In5Al3As2Sb6 [Pm], Se substituting for Sb (site 1 of 6), 1 in 12 / hybrid DFT (HSE06) / computed widest gap near the Fermi level: 0.285 eV / computed gap between filled and empty levels: 0.000 eV